{"formula": "diffusion of Ti along the fcc Rh Σ5 (310)[001] symmetric tilt GB", "xc": "DFT (r2SCAN)", "remark": "this method missed its lab check; may depend on the cell's width", "Ti interstitial(cy) migration barrier along [001] [eV]": 0.42, "Ti interstitial(cy) migration barrier along [1-30] [eV]": 0.49}